amorphous indium gallium zinc oxide with an atomic ratio of In:Ga:Zn = 3:1:2, In atom (bonded to 5 O; to 6 O without the defect; 3.42 Å from the defect) at an O vacancy holding two H (charge 0; as two H on metals; the missing O was bonded to 1 In, 1 Ga and 2 Zn; nearest metals Zn at 1.9 Å, Ga at 1.9 Å, Zn at 2.2 Å, In at 2.8 Å and Ga at 3.4 Å) by LAK on r2SCAN geometries (remark: such values missed their lab check, which had only other elements; a learned potential made the glass) -> ¹¹⁵In quadrupolar coupling constant C_Q 216 MHz
Ru-substituted Mo3Si(110) (Si-terminated, one Si → Ru, site depth 3.2 Å) by BEEF-vdW on rescaled rev-vdW-DF2 geometries (remark: the same calculation in rev-vdW-DF2 missed its lab check on pure metals) -> substitution energy of Ru for Si relative to bulk Ru and bulk Si 1.76 eV
amorphous Al2O3 on amorphous SiO2, O atom (bonded to 1 Si at 1.63 Å and 2 Al at 1.87 to 1.88 Å; 2.5 Å from the defect's centre; 1.1 Å into the amorphous Al2O3 from the interface) at an O vacancy with added F (charge +1; 0.3 Å into the amorphous Al2O3 from the interface) in a stack by HSE (remark: one small model of the interface; includes a wider rearrangement of the stack) -> ground-state O partial charge from intrinsic atomic orbitals -0.87 e
disordered RuO2 layer on Ru(0001), with 3.8 OH per nm² (a model of ruthenium's native oxide), reaction O-[C3H9Si]* + Hf(NMe2)4 → O-Hf(NMe2)3* + [C3H9Si]NMe2 (Hf(NMe2)4 = tetrakis(dimethylamido)hafnium) at a full inhibitor layer of (dimethylamino)trimethylsilane (bound by SiMe3(NMe2) + H* → SiC3H9* + C2H7N; 2.5 per nm²), 1.57 nm² cell, gas at 10 Pa by transition-state theory on r2SCAN+rVV10 (remark: not checked against measurements; a structure isn't fully relaxed; an upper limit; from a constrained structure, not a true saddle; one patch of a glass that a learned potential made; the true top may be higher; with estimated vibrations) -> log10 A (s⁻¹), reaction from the adsorbed state, 250 °C 10.0, lg(k/s⁻¹) for the reaction starting from the adsorbed state, 250 °C -11.9
bare Ru(0001), band of the up-and-down vibration of H bonded to three Ru (one mode per cell) at the reacting site before the step Et* + H* → C2H6 (earlier: C2H6 dissociates at a bond to H), 1.0 nm² cell by rev-vdW-DF2 (remark: such values missed their lab check in r2SCAN+rVV10) -> harmonic wavenumber 1150 1/cm
rearranged form of amorphous Si3N4 with NH2 and NH, after replacing 3.4 NH2 per nm² by Br, reaction NH2(surface) + 1/2 Br2(g) → Br(surface) + 1/2 N2(g) + H2(g), 1.16 nm² cell by HSE06//r2SCAN+rVV10 (remark: not checked against measurements; a rebuilt layer, which a real surface needn't reach; its edge-sharing tetrahedra may be unusually reactive; one patch of a glass that a learned potential made) -> mean differential reaction energy over the range from zero to this coverage 0.29 eV
Ga in place of one Si atom 6.1 Å below the Si-terminated CoSi2(111) surface by BEEF-vdW on rescaled rev-vdW-DF2 geometries (remark: the same calculation in rev-vdW-DF2 missed its lab check on pure metals; the thin clean slab is slightly more stable with its upper planes slid) -> substitution energy of Ga for Si (Ga referenced to gas-phase GaH3 minus 3/2 H2, Si to solid Si) -0.69 eV
initially bare amorphous InGaZnO4, after adsorbing 3.4 H per nm², 1.16 nm² cell by r2SCAN+rVV10 (remark: a rebuilt layer, which a real surface needn't reach; one patch of a glass that a learned potential made) -> broken back-bond count per simulation cell 5